[r2SCAN ΔSCF on r2SCAN+rVV10 geometries] hydroxylated monoclinic ZrO2(-111), with 4.5 bridging OH per nm², surface Zr atom (bonded to 6 O and H; 1.6 Å below the adsorbate-free surface's top heavy atom) beside intact adsorbed SiHMe3, coverage 0.75 per nm² (remark: its lab check passed, but had no case like this; less sure for a transition metal in a compound): core-level Zr 3d5/2 binding-energy shift (relative to the substrate's own line) = -0.27 eV, initial-state part of the Zr 3d5/2 shift (relative to the substrate's own line) = -0.35 eV, final-state (screening) part of the Zr 3d5/2 shift (relative to the substrate's own line) = 0.08 eV